cesium tin chloride [I4/mcm, #140]
functional: WC
theoretical band gap: 1.0 eV
measured: CsSnCl3 (phase not stated): optical gap = 2.88 eV (optical transmission)

Nb₃Rh [P4/mmm, #123]
functional: DFT-LDA
density of states within about 0.2 eV of the Fermi level: 0.870 states/eV per atom
mean Fermi velocity: 3.911 10⁵ m/s
energy relative to the Pm-3n structure: 44.62 meV/atom

ZnAlAsS [R3m, #160], (0001)-plane biaxial strain: -2.4%
functional: MACE-MPA-0 (machine-learned potential)
energy relative to the unstrained cell: 11.54 meV/atom
mean in-plane stress, positive in tension: -3.608 GPa

AgMg₂BO₄ [I4̄2m, #121]
functional: r2SCAN meta-GGA
volume: 10 Å³/atom